{"formula": "non-crystalline InGaZnO₄ formed by cooling at 3 kelvin per picosecond", "case": "O atom (neighbours Zn at 1.88 Å (which has 4 O), In at 2.09 Å (5 O), In at 2.09 Å (6 O)), pristine, quenched model 8, 1 eV broadening, energies calibrated against the measured ZnO peak", "xc": "LAK with a full core hole on r2SCAN geometries", "remark": "not checked against measurements; a learned potential made the glass", "σ_peak (O K-edge absorption, 1st of 3 peaks) [Mb]": 1.00, "maximum cross-section σ_max of O K-edge absorption peak 2 of 3 [Mb]": 0.59, "peak absorption cross section σ_peak at the oxygen K edge (3rd peak out of 3) [Mb]": 0.52}